Computed values

Q: What does r²SCAN give for Sc₂InN₃ in P3̄m1, trigonal?
A: The lattice constant a is 3.240 Å, the lattice constant c is 7.838 Å, the density is 5.752 g/cm³, the mean distance to the nearest neighbour is 2.266 Å, the shortest distance from In to its first shell of neighbours is 2.318 Å and the longest distance from In to its first shell of neighbours is 2.318 Å.